formula; system; functional; remark; TS energy relative to isolated reactants [eV]; reverse activation energy relative to the adsorbed products [eV]; effective activation barrier E_eff (maximum height of any state above any preceding state, desorption included) [eV]
α-cristobalite SiO2(101) with 4.9 single silanols per nm²; "reaction O-InMe2* + H → O-InMe* + CH4 (ligand's removal by a hydrogen atom; following O-H* + InMe3 → O-InMe2* + CH4; the grafted In is bonded to one O and one OH of the surface), 1.63 nm² cell"; HSE06-D3(BJ)//r2SCAN+rVV10; "not checked against measurements; a lower path may exist"; -0.15; 1.81; 0.18